1. ordered ZnSiP1.5Sb0.5 (space group C2, monoclinic): r²SCAN electron band mass 0.30 mₑ
2. InAl2P2As (space group Imm2, orthorhombic): r²SCAN electron band mass 0.34 mₑ
3. CsKO2 (space group C2/c): SCAN electron band mass 0.95 mₑ
4. Cs2AgIrCl6 (space group Fm-3m, cubic): GGA-PBEsol electron band mass 0.37 mₑ